At the DFT-r2SCAN level, the (110) surface of CaMgLaAg (P4mm) (10.6 Å film) shows a DOS near E_F (about ±0.2 eV) of 0.869 states/eV per atom. At the DFT-r2SCAN level, the (10-10) facet of AuCu2InSn4 (P-3m1) (d_slab = 11.3 Å) shows a DOS near E_F (about ±0.2 eV) of 0.334 states/eV per atom. According to SevenNet-l3i5+D3(BJ) (machine-learned potential), Li2PdBr6 (P-31m) has a bulk modulus B of 18 GPa. According to r2SCAN+SOC, the (110) facet of Pd2B (Pnnm) (d_slab = 3.5 Å) has an electron work function of 4.50 eV. According to DFT-HSE06, the neutral Pd_Hf defect in MgHf2Pd9 (P4/mmm) (24-atom host supercell) has a DOS near E_F (about ±0.4 eV) of 0.450 states/eV per atom. At the DFT-r2SCAN level, the Au_Pt defect in CaLaPt4 (F-43m) (1 out of 16) shows a DOS near E_F (about ±0.4 eV) of 0.526 states/eV per atom. According to DFT-r2SCAN, Ba substituting for Sr in SrRuCoAs2 (I-4m2) (1 in 5) has a substitutional energy of -0.05 eV. At the DFT-r2SCAN level, the neutral I_i defect in Rb2CoI4 (P21/m) (28-atom host supercell) shows a total spin magnetic moment of the cell of 11 Bohr magnetons and a largest local magnetic moment (spin contribution) of 2.487 Bohr magnetons. According to HSE12, LaScAgGa (F-43m) has a DOS near E_F (about ±0.4 eV) of 0.515 states/eV per atom. At the MACE-MPA-0 (machine-learned potential) level, Ti2RhN (R-3m) shows a G_VRH of 61.11 GPa, a Young's modulus E in the Hill approximation of 164.7 GPa, a C11 of 310.5 GPa, a C12 of 97.37 GPa, a C13 of 123.0 GPa and a C33 of 316.1 GPa. According to DFT-HSE06, the (010) facet of La5YAs6 (C2/m) (d_slab = 19.3 Å) (remark: doubtful: it includes the strain energy of another functional's geometry) has a γ_surf of 1.19 J m-2. At the DFT-HSE06 level, the (100) facet of Ag3AsS4 (Pmn21) (d_slab = 11.6 Å) shows an average distance from each atom to its closest neighbor of 2.300 Å, a film thickness (nucleus to nucleus) of 11.57 Å and a shortest interatomic distance of 2.145 Å.